2H-aluminum nitride, C_N center, charge +2, spin 1/2, about Cs symmetry, nucleus: Al with 3 N at 1.84 to 1.89 Å and 1 C at 2.30 Å, 2.3 Å from the atom with the most spin, mean of 2 alike
functional: PBEsol on HSE06 geometries
remark: this charge is never the stable one; the ground state is unsure
aluminum-27 nuclear quadrupole coupling eQV_zz/h: 15.6 MHz
∫(ρ↑ − ρ↓) dV over the atom's Voronoi cell: 0.050 electrons

alpha-aluminum oxide [#167], Feᵢ center, charge +3, spin 1/2, about Ci symmetry, nucleus: Al with 6 O at 1.80 to 2.10 Å, 2.85 Å from the atom with the most spin, mean of 2 alike, the higher in isotropic coupling's size of 2 such
functional: DD-PBE0 on HSE06 geometries
aluminum-27 nuclear quadrupole coupling eQV_zz/h: -3.08 MHz
∫(ρ↑ − ρ↓) dV over the atom's Voronoi cell: 0.002 electrons